DFT results

According to vdW-DF, the (0 0 1) surface plane of zinc tungsten oxide in P2/c (film thickness 10.0 Å) has a surface energy γ of 0.93 J m⁻². According to r²SCAN, the (0 1 0) surface plane of Mg2CdZnO4 (magnesium cadmium zinc oxide) in Cm (film thickness 8.4 Å) (remark: doubtful: it includes the strain energy of another functional's geometry) has a surface energy γ of 1.16 J m⁻². According to GGA-PBE, the (1 0 0) surface plane of GaAl2As3 (gallium aluminum arsenide) in Imm2 (film thickness 12.1 Å) (remark: doubtful: it includes the strain energy of another functional's geometry) has a surface energy γ of 0.67 J m⁻². At the CHGNet 0.3.0 (machine-learned potential) level, the (0001) surface plane of α-quartz silicon(IV) oxide in P3221 (film thickness 9.1 Å) shows a surface energy γ of 2.17 J m⁻². In the lab, SiO2 (quartz, P3121) shows a mean surface energy of 0.78 J/m² (powder). At the r²SCAN level, the (11-20) surface plane of WC-type molybdenum mononitride (film thickness 10.0 Å) (remark: doubtful: it includes the strain energy of another functional's geometry) shows a surface energy γ of 2.04 J m⁻². According to PW91, the (0001) surface plane of SrCd2P2 (strontium cadmium phosphide) in P-3m1 (film thickness 7.3 Å) (remark: doubtful: it includes the strain energy of another functional's geometry) has a surface energy γ of 0.54 J m⁻². At the MACE-MPA-0 (machine-learned potential) level, the (1 1 0) surface plane of intermetallic YAuPb in F-43m (film thickness 9.5 Å) shows a surface energy γ of 0.85 J m⁻². At the GGA-PBE level, the (1 1 0) surface plane of indium monoantimonide-I (film thickness 9.2 Å) (remark: doubtful: it includes the strain energy of another functional's geometry) shows a surface energy γ of 0.33 J m⁻². At the SevenNet-l3i5 (machine-learned potential) level, the (0 1 0) surface plane of baddeleyite-type NbNO in P21/c (film thickness 7.5 Å) shows a surface energy γ of 2.07 J m⁻². According to PET-MAD-S 1.6+D3(BJ) (machine-learned potential), the (0 0 1) surface plane of titanium(IV) oxide-B (film thickness 19.0 Å) has a surface energy γ of 0.76 J m⁻². Experiment gives TiO2 (rutile, P42/mnm) a mean surface energy of 2.2 J/m² (surface enthalpy). At the GGA-PBE level, the (1 1 0) surface plane of intermetallic FePtGa2 in P4/mmm (film thickness 10.5 Å) (remark: doubtful: it includes the strain energy of another functional's geometry) shows a surface energy γ of 1.04 J m⁻². At the rev-vdW-DF2 level, the (0 0 1) surface plane of orthorhombic platinum monosilicide (film thickness 8.9 Å) (remark: doubtful: it includes the strain energy of another functional's geometry) shows a surface energy γ of 1.80 J m⁻². According to SevenNet-0+D3(BJ) (machine-learned potential), the (0 1 0) surface plane of calcium difluoride in Pnma (film thickness 7.3 Å) has a surface energy γ of 0.81 J m⁻². When CaF2 (phase not stated) is measured, the surface energy is 0.45 J/m² (78 K). At the PET-OMat-S (machine-learned potential) level, the (1 1 0) surface plane of ScAuGe (scandium gold germanide) in F-43m (film thickness 6.7 Å) shows a surface energy γ of 1.27 J m⁻². At the DFT-LDA level, the (11-20) surface plane of intermetallic TiCu in P-6m2 (film thickness 5.3 Å) (remark: doubtful: it includes the strain energy of another functional's geometry) shows a surface energy γ of 2.15 J m⁻². According to r²SCAN+D4, the (1 0 0) surface plane of α-anhydrous cadmium sulfate (film thickness 13.1 Å) (remark: doubtful: it includes the strain energy of another functional's geometry) has a surface energy γ of 0.58 J m⁻².